We ran DD-PBE0 on Cl_O in amorphous In-Zn oxide (In:Zn = 1:3) (at an O site originally bonded to Zn at 2.02 Å, In at 2.11 Å, In at 2.11 Å, In at 2.45 Å, Fermi level at the conduction band minimum, against ½Cl2 and ½O2) (remark: a learned potential made the glass; not checked against measurements; one site in one model) and found that its formation energy at charge +1 is 2.11 eV.
We ran r²SCAN+rVV10//rev-vdW-DF2 on SiHCl adsorbed on the Rh (211) facet (remark: the same calculation in rev-vdW-DF2 missed its lab check; some starts fell apart, so it may be short-lived; the slab's lower magnetic state isn't used) and found that its formation energy E_f with respect to gaseous SiH4, HCl and H2 is -3.40 eV.
We ran r²SCAN+rVV10//rev-vdW-DF2 on C2 adsorbed on Co/Si-terminated CoSi(100) (remark: the same calculation in rev-vdW-DF2 missed its lab check; the slab's lower magnetic state isn't used) and found that its energy of formation from CH4(g) and H2(g) is 4.13 eV.
We ran optB88-vdW//rev-vdW-DF2 on the Mo2N(001) slab (β phase, Mo/N termination) with MoO2NCl adsorbed (remark: the same calculation in rev-vdW-DF2 missed its lab check) and found that its reaction energy of formation from solid molybdenum and the gases HCl, NH3, H2O and H2 is -4.16 eV.
We ran DFT-r2SCAN on interstitial H near the interface of Hf0.5Zr0.5O2/SiO2 on Si(001) (1.6 Å into the amorphous SiO2 from interface 1, the upper (001) face of Si against SiO2, bonded to 1 Si at charge +1, bonded to 1 Si at charge -1, Fermi level at the VBM of Si, against H2 molecules) (remark: one site in one model; not converged with the cell's size; its depth differs with its charge; not checked against measurements) and found that its formation energy of the defect with charge q = -1 is 1.40 eV.
We ran DFT-r2SCAN on interstitial F in non-crystalline Ga-Zn oxide of metal ratio Ga:Zn = 5:1 (at a site where it rests at charge -1 as a fluoride ion, with F bonded to Ga at 1.94 Å, Ga at 2.02 Å, Fermi level at the conduction band minimum, against ½F2) (remark: a learned potential made the glass; not checked against measurements; one site in one model) and found that its formation energy at charge -1 is -3.68 eV.
When fluorine incorporated in place of oxygen in an amorphous InGaZnO4 network quenched at 3 kelvin per picosecond (at an O site originally bonded to Zn at 1.98 Å, In at 2.15 Å, In at 2.17 Å, In at 2.19 Å, Fermi level at the conduction band minimum, against ½F2 and ½O2) is calculated with DD-PBE0 (remark: a learned potential made the glass; not checked against measurements; one site in one model), the formation energy at charge +1 is -0.71 eV and the formation energy at charge -1 is 0.95 eV.
When interstitial H near the interface of amorphous Al2O3 on β-Ga2O3(-201) (5.3 Å into the amorphous Al2O3 from interface 1, bonded to 1 O at charge +1, bonded to 2 Al at charge -1, Fermi level at the VBM of β-Ga2O3, against H2 molecules) is calculated with DFT-HSE06 (remark: one site in one model; not checked against measurements), the formation energy of the defect with charge q = +1 is -4.05 eV, the formation energy of the defect with charge q = 0 is 2.58 eV and the formation energy of the defect with charge q = -1 is 5.03 eV.